First-principles data

crystal & method & Φm,eff [eV] \\
\hline
HfN/HfO2 (2.4 nm)/SiO2 (0.7 nm) with 3 N in the oxygen plane & PBEsol interface lineup with HSE06 oxide band edges & 3.72 \\
TiN gate on 1.8 nm of HfO2 over 0.78 nm of interfacial SiO2 (1 Y in the atomic plane of the cap) & PBEsol interface lineup with HSE06 oxide band edges & 3.84 \\
ZrN on 2.3 nm HfO2 and 0.7 nm SiO2, cap plane with 2 Al and 1 Zr, oxygen plane with 3 vacant, contact plane with 4 vacant, second plane with 2 O & PBEsol interface lineup with HSE06 oxide band edges & 4.71 \\